With r²SCAN ΔSCF, we obtain for an O atom (neighbours In at 2.04 Å (which has 5 O), In at 2.10 Å (6 O), In at 2.34 Å (4 O); 1.99 Å from the defect) at an O vacancy holding one H (charge -1; as H on metal; the missing O was bonded to 3 In and 1 Ga; nearest metals Ga at 2.0 Å, In at 2.3 Å, In at 2.3 Å, In at 2.4 Å and Ga at 2.8 Å) in amorphous In-Ga-Zn oxide (In:Ga:Zn = 2:3:1) (remark: not checked against measurements; a learned potential made the glass; it may ionize in a larger cell; metals trap two of the electrons, and in HSE06 such forms are almost never as stable as charge +1; includes a lasting rearrangement of the glass; without the cell's charged background, about 0.2 eV higher per unit of positive charge) an O 1s core-level binding energy shift relative to the O average in the defect-free film of -1.21 eV.
Calculations on an O atom (of a hydroxyl; neighbours Ga at 1.97 Å (which has 4 O), In at 2.21 Å (6 O), In at 2.42 Å (6 O); H at 0.995 Å; 1.0 Å from the defect) at interstitial H (charge +1; as a hydroxyl; nearest metals Ga at 2.3 Å, In at 2.6 Å, In at 2.6 Å, Ga at 2.7 Å and Ga at 2.7 Å) in amorphous In-Ga oxide (In:Ga = 1:2) with LAK ΔSCF on r²SCAN geometries (remark: a learned potential made the glass; without the cell's charged background, about 0.2 eV higher per unit of positive charge) yield an O 1s core-level binding energy shift relative to the O average in the defect-free film of 1.38 eV.